Neutral antisite As on the Al sublattice (AsAl) in zinc blende AlAs in F-43m, #216 (54-atom supercell, Al-rich conditions) was studied in DFT-r2SCAN, where its ΔEf equals 3.93 eV.